* WMn [R-3m]: SCAN (remark: not the ground state; doubtful: it includes the strain energy of another functional's geometry) heat of formation 0.46 eV atom⁻¹
* CoZnSn8 [C222]: PET-OMat-S (machine-learned potential) heat of formation -0.01 eV atom⁻¹
* Na3LiBr4 [P-43m]: PBE heat of formation -1.60 eV atom⁻¹
* Nb3AsP2 [Cm], Cm ordered phase, 25% dissimilar pairs: PBEsol heat of formation -0.98 eV atom⁻¹